With DFT (r2SCAN), we obtain for Ca2Y in Cmcm, No. 63 a D(EF) of 0.99 per eV per atom.
With DFT (r2SCAN), we obtain for Hf2TaRh in P4/mmm a D(EF) of 0.69 per eV per atom.
Calculations on AgCoTe2 in R-3m, No. 166 with r²SCAN+rVV10 yield a D(EF) of 0.38 per eV per atom.
Calculations on Mg6PtIn2 in P-62m with DFT (r2SCAN) yield a D(EF) of 0.35 per eV per atom.
Calculations on CrGaMnW in F-43m, No. 216 with DFT (r2SCAN) yield a D(EF) of 0.77 per eV per atom.
Calculations on La3Pt2Si4Zn2 in Immm, No. 71 with DFT (r2SCAN) yield a D(EF) of 0.38 per eV per atom.
With DFT (r2SCAN), we obtain for P2Se3SiY6 in C2/m, No. 12 a D(EF) of 0.30 per eV per atom.
With DFT (r2SCAN), we obtain for ScZrTi2P2 in I4mm a D(EF) of 0.57 per eV per atom.